AlN in P63/mmc, started as NiAs type by AM05 → relative energy vs. the wurtzite polymorph 243.8 meV per atom
GaN in P63/mmc by LDA (remark: doubtful: it includes the strain energy of another functional's geometry) → relative energy vs. the wurtzite polymorph 596.4 meV per atom
rock-salt ZnO in Fm-3m by LDA (remark: doubtful: it includes the strain energy of another functional's geometry) → relative energy vs. the wurtzite polymorph 107.5 meV per atom
hexagonal indium mononitride in P6_3/mmc, hexagonal by PBE (remark: doubtful: it includes the strain energy of another functional's geometry) → relative energy vs. the wurtzite polymorph 379.4 meV per atom